ωB97X-D3(BJ) predicts that gaseous MoHF4 (name: tetrafluorohydridomolybdenum) has a θ_max(F–Mo–H) of 111 degrees.
ωB97X-D3(BJ) predicts that gaseous MoHF5⁻ (doublet, anion of: pentafluorohydridomolybdenum) has a θ_max(F–Mo–H) of 157 degrees.